aluminium nitride, substitutional Zn on the Al site paired with substitutional O on the N site, charge +1, spin 1/2, about Cs symmetry, nucleus: Al with 4 N at 1.87 to 1.91 Å, 1.91 Å from the atom with the most spin, mean of 2 alike by PBEsol on HSE06 geometries => ²⁷Al quadrupolar coupling constant 3.73 MHz, atomic spin population (Voronoi partitioning) 0.000 electrons